Computed values

r2SCAN with semicore states predicts that a Zn atom (bonded to 4 O at 1.97 to 2.08 Å) in a-GaZnO (Ga:Zn = 1:1) (undefected host, quenched structure no. 7) (remark: such values missed their lab check; a learned potential made the glass) has a quadrupole coupling C_Q of ⁶⁷Zn of 26.9 MHz.

DFT (r2SCAN) predicts that a Zn atom (bonded to 4 O; 3.24 Å from the defect) at an O vacancy holding one H (charge -1; as H on metal; the missing O was bonded to 1 Ga and 3 Zn; nearest metals Ga at 1.7 Å, Zn at 1.8 Å, Zn at 2.3 Å, Zn at 2.6 Å and Zn at 3.1 Å) in a-GaZnO (Ga:Zn = 1:5) (remark: such values missed their lab check; a learned potential made the glass; it may ionize in a larger cell; metals trap two of the electrons, and in HSE06 such forms are almost never as stable as charge +1) has a quadrupole coupling C_Q of ⁶⁷Zn of 18.7 MHz and a field-gradient asymmetry η of 0.83.

r2SCAN with semicore states predicts that a Zn atom (bonded to 4 O at 1.94 to 2.02 Å) in a-InZnO (In:Zn = 1:1) (undefected host, quenched structure no. 6) (remark: such values missed their lab check; a learned potential made the glass) has a quadrupole coupling C_Q of ⁶⁷Zn of 20.0 MHz.

DFT (r2SCAN) gives a Zn atom (bonded to 4 O; 3.46 Å from the defect) at interstitial H (charge -1; as a hydroxyl; nearest metals Zn at 2.2 Å, Zn at 2.5 Å, Zn at 2.6 Å, In at 2.8 Å and In at 2.9 Å) in a-InZnO (In:Zn = 1:2) (remark: such values missed their lab check; a learned potential made the glass; it may ionize in a larger cell; metals trap two of the electrons, and in HSE06 such forms are almost never as stable as charge +1) a quadrupole coupling C_Q of ⁶⁷Zn of -27.2 MHz and a field-gradient asymmetry η of 0.21.

DFT (r2SCAN) predicts that a Zn atom (bonded to 3 O; 3.98 Å from the defect) at an O vacancy holding two H (charge 0; as two H on metals; the missing O was bonded to 1 Ga and 3 Zn; nearest metals Ga at 1.6 Å, Zn at 2.1 Å, Zn at 2.2 Å, Zn at 2.7 Å and Zn at 3.4 Å) in a-InGaZnO (In:Ga:Zn = 1:3:6) (remark: such values missed their lab check; a learned potential made the glass) has a quadrupole coupling C_Q of ⁶⁷Zn of 60.1 MHz and a field-gradient asymmetry η of 0.08.

HSE06 on r2SCAN geometries gives a Zn atom (bonded to 4 O; 3.30 Å from the defect) at interstitial H (charge -1; as a hydroxyl; nearest metals Ga at 2.4 Å, Ga at 2.5 Å, Zn at 2.8 Å, Ga at 2.8 Å and Zn at 3.3 Å) in a-GaZnO (Ga:Zn = 1:2) (remark: such values missed their lab check; a learned potential made the glass; it may ionize in a larger cell; metals trap two of the electrons, and in HSE06 such forms are almost never as stable as charge +1; includes a lasting rearrangement of the glass) a quadrupole coupling C_Q of ⁶⁷Zn of 23.5 MHz.

LAK on r2SCAN geometries predicts that a Zn atom (bonded to 4 O; 2.59 Å from the defect) at interstitial H (charge +1; as a hydroxyl; nearest metals Zn at 2.4 Å, Zn at 2.4 Å, Zn at 2.6 Å, Zn at 2.6 Å and In at 2.6 Å) in a-InZnO (In:Zn = 1:3) (remark: such values missed their lab check; a learned potential made the glass) has a quadrupole coupling C_Q of ⁶⁷Zn of -24.5 MHz.

LAK on r2SCAN geometries predicts that a Zn atom (bonded to 4 O; 4.00 Å from the defect) at an O vacancy (charge 0; the missing O was bonded to 4 In; nearest metals In at 1.4 Å, In at 2.0 Å, In at 2.4 Å, In at 2.8 Å and Zn at 3.7 Å) in a-InZnO (In:Zn = 2:1) (remark: such values missed their lab check; a learned potential made the glass) has a quadrupole coupling C_Q of ⁶⁷Zn of 22.0 MHz.

r2SCAN with semicore states gives a Zn atom (bonded to 4 O at 1.94 to 2.07 Å) in a-InZnO (In:Zn = 1:5) (undefected host, quenched structure no. 5) (remark: such values missed their lab check; a learned potential made the glass) a quadrupole coupling C_Q of ⁶⁷Zn of 14.2 MHz.

HSE06 on r2SCAN geometries predicts that a Zn atom (bonded to 5 O; 3.04 Å from the defect) at interstitial H (charge -1; as H on metal; nearest metals Zn at 1.7 Å, Zn at 1.7 Å, Zn at 2.6 Å, Zn at 2.7 Å and Zn at 3.0 Å) in a-InGaZnO (In:Ga:Zn = 2:1:3) (remark: such values missed their lab check; a learned potential made the glass; usually not the lowest form at this charge; includes a lasting rearrangement of the glass) has a quadrupole coupling C_Q of ⁶⁷Zn of -11.1 MHz.